{"formula": "tetragonal GeP", "sg": "I4mm", "xc": "hybrid DFT (HSE06)", "remark": "doubtful: it includes the strain energy of another functional's geometry", "formation energy per atom [eV/atom]": 0.10, "experimental value": "GeP (C2/m): formation enthalpy = -21 kJ/mol (298.15 K)"}
{"formula": "hexagonal V2InC", "sg": "No. 194", "xc": "PET-MAD-S 1.6 (machine-learned potential)", "formation energy per atom [eV/atom]": -0.46}
{"formula": "hexagonal Gd2O3", "sg": "P-3m1", "xc": "r2SCAN+SOC", "total magnetic moment per atom [μB per atom]": 2.79}
{"formula": "tetragonal BaPbTi2S6", "sg": "No. 123", "case": "1:1 superlattice", "xc": "DFT (r2SCAN)", "volume [Å³/atom]": 22.0}
{"formula": "monoclinic BaSr3In4As2P2", "sg": "No. 8", "case": "2:2 superlattice", "xc": "PET-MAD-S 1.6 (machine-learned potential)", "volume [Å³/atom]": 31.1}
{"formula": "tetragonal MgHf2In", "sg": "No. 123", "xc": "DFT (PBEsol)", "formation energy per atom [eV/atom]": -0.08}
{"formula": "HfPdNiZn", "sg": "F-43m", "xc": "OFR2", "density of electronic states g(E) within roughly 0.4 eV on either side of the Fermi level [states/eV per atom]": 0.610}
{"formula": "orthorhombic Hf4Cr2ZnCd", "sg": "No. 47", "case": "1:1 superlattice", "xc": "DFT (r2SCAN)", "ρ_calc [g/cm3]": 11.46, "average nearest-neighbour interatomic distance [Å]": 2.799, "lattice constant a [Å]": 3.269, "b lattice parameter [Å]": 6.547, "unit-cell edge length c [Å]": 6.739, "Zn–neighbour distance averaged over the 14 closest atoms [Å]": 3.101}
{"formula": "rhombohedral Sc4AuAg2Cd", "sg": "No. 166", "xc": "optPBE-vdW", "volume [Å³/atom]": 20.6}
{"formula": "montroydite (HgO)", "sg": "Pnma", "xc": "sX-LDA", "energy at which optical absorption first reaches 10 per micrometre [eV]": 3.326, "reflectivity at 589 nm [%]": 18.70, "n(589 nm)": 2.524, "extinction coefficient k at 589 nm": 0.000, "n(193 nm)": 2.067, "extinction coefficient k at 193 nm": 1.446, "experimental value": "refractive index = 2.37 (yellow)"}
{"formula": "tetragonal Pt2AuZn", "sg": "No. 123", "xc": "v2-sregTM", "density of electronic states g(E) within roughly 0.4 eV on either side of the Fermi level [states/eV per atom]": 0.665}
{"formula": "YNi2SiGe", "sg": "P4/nmm", "case": "1 + 1 superlattice", "xc": "hybrid DFT (HSE06)", "volume [Å³/atom]": 15.1}